First-principles data

Calculations on LuLiSSe (R-3m) with DFT-PBEsol yield an E_form of -1.66 eV atom⁻¹.
With vdW-DF2, we obtain for PoTeSe4 (P2/m) an E_form of -0.01 eV atom⁻¹.
Calculations on BiHAt2 (P63/mmc) with r²SCAN+D3(BJ) yield an E_form of -0.19 eV atom⁻¹.
With r²SCAN+D3(BJ), we obtain for V2MoZn (P4/nmm) an E_form of -0.04 eV atom⁻¹.
Calculations on PbZn3S3Te (P3m1) with hybrid DFT (HSE06) yield an E_form of -0.65 eV atom⁻¹.
Calculations on SnSi4C (Imm2) with PET-OMat-S (machine-learned potential) yield an E_form of 0.34 eV atom⁻¹.
With DFT (r2SCAN), we obtain for GaSiO3 (P-31m) an E_form of -2.29 eV atom⁻¹.
Calculations on BeAg2TiSe4 (I-42m) with SevenNet-l3i5 (machine-learned potential) yield an E_form of -0.57 eV atom⁻¹.